DFT results

According to r²SCAN+SOC, Nb4Ru4C3N (space group I4mm) (remark: doubtful: the cell and its end members may not have kept one structure) has a mixing energy relative to NbRuN and NbRuC in the P4/nmm structure of -1.892 meV per atom.